Calculated properties

0.5 ML O(3-fold hollow)/W(110)-(2×1), surface W atom (bonded to O and 10 W, and to C of the adsorbate; 1.1 Å below the adsorbate-free surface's top heavy atom; one of 2 alike) beside reacted Mo(CO)6 (split into C5MoO5 (on O) and CO (on W)), coverage 0.88 per nm² | r²SCAN ΔSCF on r²SCAN+rVV10 geometries (remark: its lab check passed, but had no case like this; other products may be lower) | W 4f7/2 binding energy (referenced to the Fermi level, calibrated to one measured line): 31.51 eV | tungsten 4f7/2 core-electron binding energy shift (ΔCEBE) from the same level in the substrate: 0.12 eV | initial-state term of ΔEB(W 4f7/2) relative to the substrate line: 0.18 eV | W 4f7/2 final-state shift vs. the substrate line: -0.06 eV